CoTi6N4 (space group No. 63)
functional: hybrid DFT (HSE06)
calculated band gap: 0.0 eV

C8H18N12 (space group No. 2)
functional: hybrid DFT (HSE06)
calculated band gap: 5.0 eV